| formula | symmetry | method | remark | E_form [eV per atom] |
|---|---|---|---|---|
| PbSnZnSe3 | I4mm | DFT-PBEsol | - | -0.41 |
| CoPtPd₂Si₄ | Pm | DFT-PBEsol | - | -0.67 |
| Sc₂GeTe₄ | I4̄m2 | DFT (r2SCAN) | - | -0.94 |
| Ti₄FeAu₃ | P4/mmm | DFT-PBEsol | - | -0.40 |
| VMoPt₈ | P4/m | AM05 | doubtful: it includes the strain energy of another functional's geometry | -0.32 |
| Nb₂Rh₂TlSb | I4̄2d | rev-vdW-DF2 | doubtful: it includes the strain energy of another functional's geometry | -0.20 |
| CoPtAl₂ | R3 | DFT (r2SCAN) | doubtful: it includes the strain energy of another functional's geometry | -0.72 |
| Fe₃Ni | Cmmm | DFT (LDA) | doubtful: it includes the strain energy of another functional's geometry | 0.04 |